Simulation summary

low-density amorphous structure of InGaZnO₄ at 5.53 grams per cubic centimetre, Zn atom (bonded to 5 O; 2.40 Å from the defect) at interstitial H (charge +1; as a hydroxyl; nearest metals Zn at 2.4 Å, Ga at 2.6 Å, Ga at 2.6 Å, In at 3.1 Å and Zn at 3.2 Å) / LAK on r2SCAN geometries (remark: such values missed their lab check; a learned potential made the glass) / C_Q(⁶⁷Zn): -19.3 MHz
CuAu-ordered Ga₀.₅Al₀.₅As (space group P4̄m2, tetragonal), Be substitutional on Ga (Be_Ga), an ordered alloy / HSE06 + a hydrogenic model with r2SCAN's band mass (remark: not checked against measurements) / (0/-) charge transition level above the VBM: 0.04 eV / (0/-) charge transition level below the CBM: 1.81 eV
a-HfO₂/a-InGa₃Zn₂O₈ interface with a nearby oxygen vacancy, 5.5 Å into the amorphous HfO2 from interface 2, at a site bonded to 4 Hf / hybrid DFT (HSE06) (remark: one site in one model; a nearby site is lower; a lower state of another sort isn't counted; a lower structure may be missing; this method missed its lab check) / U_eff (q = +1): 0.57 eV
transition state in the aqueous oxidation of the Si-Si bond of SiH2(SiH3)-SiH3 (a cluster model of silicon) by Cl2, 3 further explicit waters, etchant at 1 mol/L, one-step oxidation; at this point: Si-O forms, Si-Cl forms, Si-Si breaks, Cl-Cl breaks and 2 H transfers / ωB97M-V/SMD//B3LYP-D4 / Si-Si Wiberg bond order (bond to the leaving group): 0.75 / charge of the central Si in Knizia's intrinsic atomic orbital scheme: 0.31 e / IAO atomic charge on the departing Si atom: 0.35 e / Wiberg bond order (WBO) of the forming silicon–oxygen bond: 0.08
gaseous B(vinyl)2⁻, triplet, anion of: divinylboron / r2SCAN-D4//ωB97X-D3(BJ) (remark: the singlet is spin-contaminated, so the true gap is probably about twice this) / E(singlet) − E(triplet): 0.08 eV
bare α-Al2O3(0001), surface Al atom (bonded to 6 O; 0.7 Å below the adsorbate-free surface's top heavy atom) beside reacted HCOOH (split into CHO2 (on Al) and H (on O)), coverage 0.73 per nm² / HSE06 ΔSCF on r2SCAN+rVV10 geometries (remark: its calibration, in a metal, may not carry over; other products may be lower) / Al 2p3/2 BE (vs. E_vac of the adsorbate-free surface, one-point calibration to experiment): 78.67 eV
Co interstitial in hydrogenated amorphous silicon carbonitride (a-SiCN:H, 39 at.% H), charge 0, mean over cells / PBEsol on r2SCAN geometries (remark: not checked against measurements; the glass is a bond-switching model) / activation barrier for moving 10 Å from the ground-state site: 1.72 eV
gaseous CH2NH2, name: aminomethyl radical / ωB97M-V//ωB97X-D3(BJ) / C 2p character of the vertically ionized orbital: 67 % / N 2p character of the vertically ionized orbital: 27 % / RMS radius of the orbital vacated by vertical ionization: 1.4 Å